Calculated properties

PbSnO2, isolated sheet, uniaxial ΔL/L0 = +1% along the in-plane direction orthogonal to a shortest lattice vector; optB88-vdW (remark: doubtful: the result may have an error that comes from the set-up or the analysis); computed Eg^dir 2.409 eV
HfWO5 (I4mm), at 3 GPa; HSE06@PBE; computed Eg^dir 3.319 eV
SbInSe2Te (R3m); r2SCAN+D3(BJ)-ATM; computed Eg^dir 0.398 eV
Sc4GeO8 (C2/m), on the lattice of Ga4GeO8; hybrid DFT (HSE06); computed Eg^dir 5.504 eV